First-principles data

Task: estimate the r²SCAN result for Mo at the Σ5 (001) twist grain boundary in fcc Rh (one solute atom per 0.72 nm²) (remark: this method missed its lab check).
Answer: segregation energy at the preferred site with respect to the substitutional position in bulk Rh (negative = exothermic) -0.16 eV